DFT results

Calculations on ordered AuInTe₀.₂₅Se₁.₇₅ [Pm, No. 6] with MACE-MPA-0+D3(BJ) (machine-learned potential) yield a volume per atom of 29 Å^3/atom.
With r2SCAN+D3(BJ)-ATM, we obtain for ordered ZrTa₀.₅Nb₁.₅N [Imma, No. 74] a volume per atom of 15 Å^3/atom.
With DFT (PBEsol), we obtain for intermetallic Y₃Ga₂Sn₂ [C2/m, No. 12] a volume per atom of 24 Å^3/atom.
With DFT (PBEsol), we obtain for K₃Rb₂AuO₂Te [P4̄m2, No. 115] a volume per atom of 31 Å^3/atom.
With DFT (PBEsol), we obtain for intermetallic PdFe₆ [C2/m, No. 12] a volume per atom of 12 Å^3/atom.
Calculations on intermetallic NiAl₂ [C2/m, No. 12] with EAM (force field) yield a volume per atom of 13 Å^3/atom.
Calculations on InGa₅PAs₅ [P1, No. 1] with DFT (PBEsol) yield a volume per atom of 23 Å^3/atom.
With DFT (PBEsol), we obtain for NaCl-type thorium monocarbide a volume per atom of 19 Å^3/atom.
Calculations on intermetallic NiCu₆Zn [P4/mmm, No. 123] with DFT (PBEsol) yield a volume per atom of 11 Å^3/atom.
Calculations on TaNb₂WS₈ (tantalum niobium tungsten sulfide) [Pmm2, No. 25] with rev-vdW-DF2 yield a volume per atom of 19 Å^3/atom.
With hybrid DFT (HSE06), we obtain for Na₂LiRh₃S₆ (sodium lithium rhodium sulfide) [R3̄, No. 148] a volume per atom of 17 Å^3/atom.
Calculations on BeCd₃S₂Te₂ [R3m, No. 160] with DFT (PBEsol) yield a volume per atom of 26 Å^3/atom.